First-principles data

hexagonal AuPt (space group P-6m2, no. 187), +1% uniaxial strain along [0001] / r²SCAN / average Poisson strain -0.290 %
W2MoReS8 (space group P3m1), -1.2% uniaxial strain along [11-20] / PBE+D3(BJ) / average Poisson strain 0.204 %
Ba3TaTi2O9 (space group P4/mmm), +1% uniaxial strain along [110] / GGA-PBE / average Poisson strain -0.258 %
tetragonal ordered Hf<sub>0.5</sub>Zr<sub>0.5</sub>NF (space group P-4m2, no. 115), +1% uniaxial strain along [110] / GGA-PBEsol / average Poisson strain -0.182 %
D022-Ga<sub>3</sub>Ti, -2% uniaxial strain along [110] / GGA-PBE / average Poisson strain 0.281 %
trigonal WTiN (space group P3m1, no. 156), -3% uniaxial strain along [0001] / GGA-PBE / average Poisson strain 0.946 %
trigonal ordered MoSTe<sub>0.5</sub>Se<sub>0.5</sub> (space group P3m1, no. 156), -1% uniaxial strain along [11-20] / rev-vdW-DF2 / average Poisson strain 0.200 %
trigonal Mg<sub>3</sub>H<sub>4</sub>O<sub>5</sub> (space group P-3m1, no. 164), +2% uniaxial strain along [1-100] / r²SCAN+D3(BJ) / average Poisson strain -0.382 %